formula, symmetry, case, expt., method, remark, result
LaCu2P2(100) slab, #129, 6.3 Å slab, -, r2SCAN, -, surface energy 0.9 J/m²
InAl4N4As, #82, -, -, HSE06, -, hole mass (harmonic mean over directions) 1.903 m_e
Sc4CdZnO8, F-43m, "neutral Cd-on-Sc antisite, 28-atom cell", -, r2SCAN, -, net spin moment of the cell 1 μB; largest spin moment on one atom 0.176 μB
Rb2LiAlF6, #164, "In-for-Al substitution (In_Al), 1 of 6 replaced", -, AM05, doubtful: it includes the strain energy of another functional's geometry, substitution energy 4.7 eV
La3Au3Zn8, #2, "neutral Zn-on-La antisite (Zn_La) (17-fold site), 28-atom supercell, referenced to the pure elements", -, HSE06, doubtful: it includes the strain energy of another functional's geometry, formation energy 2.4 eV
Mg3CdHgSeTe4, P1, -, -, PBEsol, -, bulk modulus 40 GPa
ScNiSi3(100) slab, #65, 5.7 Å slab, -, r²SCAN+rVV10, -, work function 4.7 eV
Cd4SeS2Te, Cm, -, -, r2SCAN, -, density 5.232 g/cm³; mean distance to the nearest neighbour 2.604 Å; lattice constant a 15.96 Å; lattice constant b 4.337 Å; lattice constant c 7.474 Å; β of the conventional cell 117.9 °
WMo9, P4/mmm, -, -, HSE06, -, calculated band gap 0.0 eV
WCr(001) slab, #74, 17.0 Å slab, -, OFR2, -, density of states within about 0.2 eV of the Fermi level 0.703 states/eV per atom
La2Y3PdPt, P-1, -, -, r2SCAN, -, density of states within about 0.4 eV of the Fermi level 1.122 states/eV per atom; energy of mixing from La2Y3Pt2 and La2Y3Pd2 in the C2/m structure -0.589 meV/atom
ZnAs2, P21/c, "Ni substituting for Zn (site 1 of 2), 1 in 8", -, PBEsol+DMFT, -, largest lasting moment of a d shell in the paramagnet 0.017 μB; largest instantaneous moment of a d shell 0.583 μB
La2Zn3Ga4Sn, C222, "Lu substituting for La, 1 in 6", -, r2SCAN, -, substitution energy 1.4 eV
MnRhNiGa, F-43m, -, -, r2SCAN, -, lattice constant a 5.922 Å; density 9.155 g/cm³; mean distance to the nearest neighbour 2.564 Å; shortest distance between two atoms 2.564 Å
Ag2Cu3In, #156, "Zn-for-Ag substitution (Zn_Ag) (site 3 of 4), 1 of 16 replaced", -, HSE06, doubtful: it includes the strain energy of another functional's geometry, substitution energy -0.2 eV
ordered Hf0.5Zr0.5S1.5Te0.5, #164, "neutral Zr vacancy defect (Vac_Zr), cell size N_atoms = 36", -, r²SCAN+D3(BJ), -, density of states within about 0.4 eV of the Fermi level 0.145 states/eV per atom
MnFeGe, #59, -, -, HSE06, -, calculated band gap 0.0 eV
TiNb2Cu, #99, -, -, PET-MAD-S 1.6 (machine-learned potential), -, lowest optical phonon at the zone centre (negative if imaginary) 124.6 cm⁻¹
La6ZnBi2, #189, "Al-for-Zn substitution (Al_Zn), 16.7% Al doping", -, r²SCAN+D4+SOC, "doubtful: the cells may differ in a second way, such as a distortion that only some of them made, so their differences needn't come from the stated change", density of states within about 0.4 eV of the Fermi level 1.093 states/eV per atom
ZrRhZnIn, F-43m, "W substituting for Zr, 1 in 8", -, PBEsol, -, substitution energy 2.3 eV
Zr3Ti4NiSi8, #6, "neutral Si vacancy defect (Vac_Si) (site 4 of 8), 32-atom supercell, referenced to the pure elements", -, LDA, doubtful: it includes the strain energy of another functional's geometry, formation energy 3.0 eV
MgCu6Al, #187, "neutral Mg-on-Cu antisite (Mg_Cu) (site 2 of 2), cell size N_atoms = 24", -, OFR2, -, density of states within about 0.4 eV of the Fermi level 0.307 states/eV per atom
Sr4Mn3ReSi4, #121, -, -, r²SCAN+rVV10, -, magnetic moment 0.8 μB per atom
MgPtAs, F-43m, "(110) surface, 10.7 Å film", -, PBEsol, -, density of states within about 0.2 eV of the Fermi level 0.337 states/eV per atom
silica (SiO2), #72, "Ir-for-Si substitution (Ir_Si) (site 1 of 2), 16.7% Ir doping", undoped SiO2 (phase not stated): band gap = 9.0 eV (300 K), GW (G0W0 from r²SCAN), -, calculated widest gap near the Fermi level 3.104 eV; calculated gap between filled and empty levels 3.104 eV
SrCaSnO4, Cmcm, -, -, PBEsol, doubtful: the cell and its end members may not have kept one structure, energy of mixing from Sr2SnO4 and Ca2SnO4 in the I4/mmm structure 9.422 meV/atom
Ag2HgGeTe4, #82, "neutral Hg vacancy defect (Vac_Hg), 32-atom supercell, referenced to the pure elements", -, HSE06, -, formation energy 2.0 eV
ordered Ga0.5Al0.5Sb, #25, "Cd-for-Ga substitution (Cd_Ga) (site 3 of 3), 1 of 6 replaced", -, SCAN+rVV10, -, calculated widest gap near the Fermi level 0.401 eV; calculated gap between filled and empty levels 0.000 eV
Ru3PtGeSi3, -, "(110) film, ≈11 Å thick, Si → Ga substitution at the outermost Si sites", -, HISS, -, calculated band gap 0.0 eV
HP3-silicon disulfide, -, -, -, r2SCAN, -, onset of strong absorption (10 per μm) 4.308 eV; reflectance at 589 nm 17.48 %; refractive index at 589 nm 2.437; extinction coefficient at 589 nm 0.000; refractive index at 193 nm 2.458; extinction coefficient at 193 nm 1.936
Zr2PdH2, I4/mmm, "(100) surface, 7.9 Å film", -, HSE06, doubtful: it includes the strain energy of another functional's geometry, surface energy 1.8 J/m²
Heusler Co2MnGa, #225, "Pt-for-Ga substitution (Pt_Ga), 1 of 8 replaced", -, r2SCAN, -, substitution energy 0.5 eV